DFT results

Within r2SCAN, intermetallic SrMgZn (P2_1/c) is found to have an interband contribution to ε2 at 0.5 eV of 112, an interband contribution to ε2 at 0.75 eV of 56, an interband contribution to ε2 at 1 eV of 36, an interband contribution to ε2 at 1.25 eV of 27, an interband contribution to ε2 at 1.5 eV of 19 and an interband contribution to ε2 at 2 eV of 9.8. Within r2SCAN, Ca2Au3Zn6 (P-62m) is found to have an interband contribution to ε2 at 3 eV of 5.7 and an interband contribution to ε2 at 5 eV of 4.2. Within r2SCAN, intermetallic Y2Ag2Ga3 (Cmcm) is found to have an interband contribution to ε2 at 0.5 eV of 63, an interband contribution to ε2 at 0.75 eV of 38, an interband contribution to ε2 at 1 eV of 29, an interband contribution to ε2 at 1.25 eV of 17, an interband contribution to ε2 at 1.5 eV of 17 and an interband contribution to ε2 at 2 eV of 15. intermetallic La2AgAu3Zn4 (P-4m2) was studied in r2SCAN, where its interband contribution to ε2 at 3 eV equals 7.3 and its interband contribution to ε2 at 5 eV equals 7.9. Within r2SCAN, Ag2Zn4Ga (C2/m) is found to have an interband contribution to ε2 at 3 eV of 13 and an interband contribution to ε2 at 5 eV of 2.9. Within r2SCAN, intermetallic Cu2AgAl2 (P4/mbm) is found to have an interband contribution to ε2 at 3 eV of 11 and an interband contribution to ε2 at 5 eV of 4.2. ruthenium manganese silicide (Ru2MnSi) (P4/mmm) was studied in r2SCAN, where its interband contribution to ε2 at 3 eV equals 20 and its interband contribution to ε2 at 5 eV equals 11. intermetallic CaNi2Ir3 (P6/mmm) was studied in r2SCAN, where its interband contribution to ε2 at 0.5 eV equals 91, its interband contribution to ε2 at 0.75 eV equals 67, its interband contribution to ε2 at 1 eV equals 61, its interband contribution to ε2 at 1.25 eV equals 46, its interband contribution to ε2 at 1.5 eV equals 36 and its interband contribution to ε2 at 2 eV equals 28.